First-principles data

Q: What does evGW0@r²SCAN give for BaBePH (space group P3m1)?
A: The theoretical band gap is 2.4 eV.

Q: What does LDA give for Cd2La3In (space group P4/mmm) (remark: doubtful: it includes the strain energy of another functional's geometry)?
A: The ΔEf is -0.4 eV/atom.